Simulation summary

monoclinic Na2LiSc3S6 (space group P2/m) (external pressure of 10 GPa) was studied in GGA-PBE, where its longest Li bond length in the first coordination shell equals 2.489 angstrom and its volumetric strain equals -10.67 %. Within GGA-PBE, triclinic NaLiCu2O4 (space group P-1) (+0.5% biaxial strain parallel to (010)) is found to have a longest Li bond length in the first coordination shell of 2.425 angstrom and a lattice strain perpendicular to the (010) planes of -0.360 %. Within GGA-PBEsol, orthorhombic Li4SnSiP4 (space group Amm2) (external pressure of 3 GPa) is found to have a longest Li bond length in the first coordination shell of 2.548 angstrom and a volumetric strain of -6.450 %. Within GGA-PBEsol, monoclinic LiBi2NbO6 (space group Pm) (+1% biaxial strain parallel to (010)) is found to have a longest Li bond length in the first coordination shell of 2.146 angstrom and a lattice strain perpendicular to the (010) planes of -0.810 %. Within GGA-PBE, Li2CuW2O8 (space group P-1) (+3% uniaxial strain along [100]) is found to have a longest Li bond length in the first coordination shell of 2.150 angstrom and an average strain perpendicular to the loading direction of -0.465 %. monoclinic LiScAs2O7 (space group C2) (uniaxial [100] strain of +2.4%) was studied in GGA-PBEsol, where its longest Li bond length in the first coordination shell equals 2.176 angstrom and its average strain perpendicular to the loading direction equals -0.586 %. Within GGA-PBE, monoclinic KLiH2Te2 (space group Pm) (uniaxial [001] strain of +0.8%) is found to have a longest Li bond length in the first coordination shell of 2.458 angstrom and an average strain perpendicular to the loading direction of -0.181 %. Within GGA-PBEsol, α-lithium ferrophosphate (-0.5% biaxial strain parallel to (001)) is found to have a longest Li bond length in the first coordination shell of 2.193 angstrom and a lattice strain perpendicular to the (001) planes of 0.327 %. orthorhombic NaLiMg2F6 (space group Amm2) (-2% biaxial strain parallel to (100)) was studied in r²SCAN, where its longest Li bond length in the first coordination shell equals 1.969 angstrom. orthorhombic NaLiCrO4 (space group Cmcm) was studied in GGA-PBEsol, where its longest Li bond length in the first coordination shell equals 2.058 angstrom. orthorhombic Li2GaAlO4 (space group C2221) (+1% biaxial strain parallel to (001)) was studied in GGA-PBE, where its longest Li bond length in the first coordination shell equals 2.077 angstrom and its lattice strain perpendicular to the (001) planes equals -0.775 %. Li3AsO4 (space group Pmn21) (+0.5% biaxial strain in the (001) plane) was studied in GGA-PBE, where its longest Li bond length in the first coordination shell equals 2.035 angstrom and its lattice strain perpendicular to the (001) planes equals -0.290 %. Within GGA-PBEsol, monoclinic Li6NbAsO8 (space group P2) (uniaxial [010] strain of +1%) is found to have a longest Li bond length in the first coordination shell of 2.522 angstrom and an average strain perpendicular to the loading direction of -0.241 %. triclinic Li4H4SeSO10 (space group P1) (uniaxial [100] strain of -0.5%) was studied in GGA-PBEsol, where its longest Li bond length in the first coordination shell equals 1.990 angstrom and its average strain perpendicular to the loading direction equals 0.086 %. Within r²SCAN, wurtz-stannite Li2CdSnS4 is found to have a longest Li bond length in the first coordination shell of 2.452 angstrom. Within GGA-PBEsol, monoclinic NaLi2Sc3N3Cl3 (space group Cm) (+1.2% biaxial strain parallel to (010)) is found to have a longest Li bond length in the first coordination shell of 2.274 angstrom and a lattice strain perpendicular to the (010) planes of -0.478 %.